DFT results

Formula, Space group, System, Theory, Remark, Result
Fe₂LaCaO₆, Pmn2₁, "Sc_La, 1 in 4", DFT (r2SCAN), -, lattice constant a 7.627 Å; b lattice parameter 5.462 Å; c lattice constant 5.370 Å; mean distance between the dopant and its 12 nearest neighbours 2.585 Å; change in average atomic volume -1.543 %
Zn₂AgCu₃Si₂S₈, P1, -, PET-OMat-S+D3(BJ) (machine-learned potential), -, volume 18.3 Å³/atom
Al₃MgBa, I-4m2, "In_Mg, 1 in 9", DFT-LDA, -, "near-Fermi-level density of states (DOS, window half-width ≈ 0.4 eV) 0.355 states/eV per atom"
Li2SnGeS4, Cm, "Sb substituting for Ge, 1 in 4", DFT-LDA, doubtful: it includes the strain energy of another functional's geometry, substitutional energy 1.79 eV
MoNa₂Cl₄F₂, C2/m, -, DFT (r2SCAN), -, ⟨dNN⟩ for F 1.970 Å; ⟨dNN⟩ for Cl 2.386 Å
Hf₂S₂SeTe, P1, -, HSE12, -, "near-Fermi-level density of states (DOS, window half-width ≈ 0.4 eV) 0.087 states/eV per atom"
SnNi₈As₂(001) surface, P-1, 6.0 Å film, DFT (r2SCAN), -, E_surf 1.62 J/m^2
Ni2AuSn, I4/mmm, "(101) surface, 13.2 Å film", DFT (r2SCAN), -, "near-Fermi-level density of states (DOS, window half-width ≈ 0.2 eV) 0.575 states/eV per atom"
Ni₃RuY₄(110) surface, P4/mmm, 9.5 Å film, SOGGA, -, "near-Fermi-level density of states (DOS, window half-width ≈ 0.2 eV) 0.727 states/eV per atom"
NiLi₂O₃, C2/m, "Pd_Ni, 1 in 12", hybrid DFT (HSE06), -, lattice constant a 4.845 Å; b lattice parameter 8.382 Å; c lattice constant 4.956 Å; mean distance between the dopant and its 6 nearest neighbours 1.968 Å; change in average atomic volume 1.235 %
BiSb₂Te₃, P-3m1, "P_Te (next to 3 Sb), 1 in 18", DFT-LDA, doubtful: it includes the strain energy of another functional's geometry, substitutional energy 0.96 eV
Sc4Pt2AgZn, R-3m, -, DFT (r2SCAN), -, "near-Fermi-level density of states (DOS, window half-width ≈ 0.2 eV) 0.571 states/eV per atom"
Ga₂SeS, R3m, "atomically thin sheet, 2 layers", r²SCAN+D3(BJ), -, avg. NN distance rNN 2.393 Å; vertical distance between the top and bottom atoms 12.60 Å; mean spacing of neighbouring layers 7.934 Å
Ni2PtF8, C2/m, "(001) surface, 4.2 Å film", hybrid DFT (HSE06), not the ground state, largest atomic spin magnetic moment 1.756 Bohr magnetons
lithium indium tungstate (LiInW₂O₈), C2/c, "Na_Li, 1 in 4", HISS+SOC, -, calculated widest DOS gap near the Fermi level EF 5.399 eV; calculated occupied-unoccupied gap 5.399 eV
MoWTeS₂Se, -, atomically thin sheet, DFT (PBEsol), doubtful, valence band maximum below the vacuum level 5.98 eV
AlB2-type scandium diboride(10-11) surface, -, 12.8 Å film, DFT (r2SCAN), -, avg. NN distance rNN 2.004 Å; slab thickness between the outermost nuclei 11.04 Å; shortest nearest-neighbor distance 1.735 Å
MgZr4InC2, P-6m2, "Si substituting for In, 1 in 4", DFT (PBEsol), -, substitutional energy 0.05 eV
CaAlSiO4F, C2/c, "Ge substituting for Al, 1 in 6", Hartree-Fock, -, calculated occupied-unoccupied gap 9.086 eV
Ni₃PdB₂(110) surface, Fmm2, 7.5 Å film, DFT (PBEsol), -, work function φ 5.00 eV
IrCo2Al, -, "(110) film, about 7 Å thick, with Ag for the outermost Al", DFT-LDA, -, calculated Eg 0.00 eV
HgCdMgS₃, Imm2, -, DFT (PBEsol), -, ΔHf -0.75 eV per atom
SrNbIr, P4/nmm, "(100) surface, 4.5 Å film", r²SCAN+D3(BJ), -, work function φ 2.39 eV
GaAl₃Ge₂O₁₀, Cm, -, TM, doubtful: it includes the strain energy of another functional's geometry, ΔHf -2.40 eV per atom
Sc₆Mg₂N, Fm-3m, "V_N×, 36-atom cell", DFT (r2SCAN), -, average outward relaxation of the first-neighbor shell around the defect 0.068 Å; largest displacement of a host atom 0.068 Å
Au3Cu, Pm-3m, "Ta substituting for Cu, 1 in 8", DFT (PBEsol), -, substitutional energy 0.62 eV
Hf4ZrS10, P-3m1, -, r²SCAN+D3(BJ), -, lattice constant a 3.637 Å; c lattice constant 29.36 Å
Au₄LaBa(100) surface, I-4m2, 8.4 Å film, r²SCAN+SOC, -, work function φ 3.08 eV
AlRhIrMg(110) surface, F-43m, 10.7 Å film, DFT (r2SCAN), -, avg. NN distance rNN 2.575 Å; slab thickness between the outermost nuclei 9.051 Å; shortest nearest-neighbor distance 2.542 Å
BeGeN₂, -, "thin (110)-oriented layer, about 7 Å thick (on the ordered crystal's own axes), with Cd for the outermost Be", DFT (r2SCAN), -, conduction band minimum below the vacuum level 3.45 eV
ZnNi₃Co₃Ru, Fmm2, -, DFT (PBEsol), -, volume 10.9 Å³/atom
LiRuO3, R-3c, -, hybrid DFT (HSE06), "doubtful: a missing or small moment may come from starting with too little spin, or none", "near-Fermi-level density of states (DOS, window half-width ≈ 0.4 eV) 0.399 states/eV per atom"